Calculated properties

Crystal & Symmetry & System & Method & Result \\
\hline
dolomite-type MgSrC$_{2}$O$_{6}$ & - & +1% biaxial strain in the (0001) plane & r2SCAN+D3(BJ) & energy relative to the unstrained cell 1.399 meV/atom; mean in-plane stress, positive in tension 1.971 GPa \\
Cu$_{3}$AsS$_{4}$ & P$\bar{4}$3m & +0.8% biaxial strain in the (001) plane & HSE06 & energy relative to the unstrained cell 0.649 meV/atom; mean in-plane stress, positive in tension 0.698 GPa \\
ZnAg$_{2}$SiO$_{4}$ & Pc & +1% uniaxial strain along [001], other dimensions held & SG4 & energy relative to the unstrained cell 0.401 meV/atom; uniaxial stress, positive in tension 1.367 GPa \\
HfZnCu$_{2}$S$_{4}$ & I$\bar{4}$2m & -0.8% biaxial strain in the (001) plane & PBEsol & energy relative to the unstrained cell 0.636 meV/atom; mean in-plane stress, positive in tension -0.665 GPa \\
B2 MnNi & Pm$\bar{3}$m & +4.5% uniaxial strain along [001] & PET-OMat-S (machine-learned potential) & energy relative to the unstrained cell 2.658 meV/atom; uniaxial stress, positive in tension 1.374 GPa \\
LiPtTi$_{4}$ & P4/mmm & -2.4% biaxial strain in the (110) plane, other dimensions held & PET-OMat-S (machine-learned potential) & energy relative to the unstrained cell 9.718 meV/atom; mean in-plane stress, positive in tension -3.959 GPa \\
α-SeO$_{2}$ & - & +0.75% shear strain between [110] and [001] & r2SCAN+D3(BJ) & energy relative to the unstrained cell 0.024 meV/atom; shear stress 0.066 GPa \\
GeSi$_{5}$ & I$\bar{4}$m2 & -1% uniaxial strain along [110] & Tersoff (force field) & energy relative to the unstrained cell 0.622 meV/atom; uniaxial stress, positive in tension -0.963 GPa \\
MgLiH$_{3}$ & R3c & +1.5% shear strain between [11-20] and [1-100] & PBEsol & energy relative to the unstrained cell 0.210 meV/atom; shear stress 0.485 GPa \\
Y2Ni2Te & P-6m2 & -2% biaxial strain in the (0001) plane & SevenNet-0 (machine-learned potential) & energy relative to the unstrained cell 6.660 meV/atom; mean in-plane stress, positive in tension -2.378 GPa \\
ZrTi$_{4}$N$_{4}$ & I4/m & -1.5% biaxial strain in the (001) plane & GFN1-xTB (tight binding) & energy relative to the unstrained cell 3.930 meV/atom; mean in-plane stress, positive in tension -4.291 GPa \\
BiTeF & P3m1 & +1.6% uniaxial strain along [11-20] & rVV10 & energy relative to the unstrained cell 1.098 meV/atom; uniaxial stress, positive in tension 0.842 GPa \\
InAl$_{3}$Se$_{4}$ & Pm$\bar{3}$m & +1.6% uniaxial strain along [110] & optB88-vdW & energy relative to the unstrained cell 0.983 meV/atom; uniaxial stress, positive in tension 0.728 GPa \\
Mo$_{2}$CaO$_{5}$ & P2$_{1}$/m & +3% biaxial strain in the (100) plane & PET-MAD-S 1.6 (machine-learned potential) & energy relative to the unstrained cell 15.09 meV/atom; mean in-plane stress, positive in tension 5.903 GPa \\
SnCdLi$_{2}$S$_{4}$ & I$\bar{4}$2m & +3% biaxial strain in the (001) plane & r2SCAN & energy relative to the unstrained cell 6.629 meV/atom; mean in-plane stress, positive in tension 1.511 GPa \\
Sc2TeSe3 & P1 & -4.5% biaxial strain in the (010) plane, other dimensions held & r2SCAN & energy relative to the unstrained cell 37.02 meV/atom; mean in-plane stress, positive in tension -5.655 GPa \\
zinc-blende BeSe & F$\bar{4}$3m & +1.2% biaxial strain in the (111) plane & SevenNet-l3i5 (machine-learned potential) & energy relative to the unstrained cell 2.646 meV/atom; mean in-plane stress, positive in tension 2.000 GPa \\
MgPb$_{2}$SSe$_{2}$ & Imm2 & -0.75% uniaxial strain along [100] & TM & energy relative to the unstrained cell 0.314 meV/atom; uniaxial stress, positive in tension -0.516 GPa \\
ZnCd$_{5}$SeS$_{3}$Te$_{2}$ & Cm & -1% biaxial strain in the (010) plane & r2SCAN+D4 & energy relative to the unstrained cell 1.313 meV/atom; mean in-plane stress, positive in tension -0.751 GPa \\
TlCs$_{2}$Cl$_{3}$ & Immm & -0.75% biaxial strain in the (001) plane & r2SCAN & energy relative to the unstrained cell 0.355 meV/atom; mean in-plane stress, positive in tension -0.194 GPa \\
baddeleyite-type NbNO & P2$_{1}$/c & +0.5% biaxial strain in the (010) plane & AM05 & energy relative to the unstrained cell 0.607 meV/atom; mean in-plane stress, positive in tension 2.239 GPa \\
CaBa$_{3}$Te$_{4}$ & Cmmm & +2% biaxial strain in the (001) plane, other dimensions held & optB88-vdW & energy relative to the unstrained cell 7.945 meV/atom; mean in-plane stress, positive in tension 1.451 GPa \\
SrSb$_{2}$SnO$_{6}$ & R3 & +3% uniaxial strain along [0001] & PBEsol & energy relative to the unstrained cell 0.959 meV/atom; uniaxial stress, positive in tension 0.620 GPa \\
Sr4SnTe5 & I4/mmm & +1.5% uniaxial strain along [001], other dimensions held & MACE-MPA-0 (machine-learned potential) & energy relative to the unstrained cell 2.110 meV/atom; uniaxial stress, positive in tension 1.183 GPa \\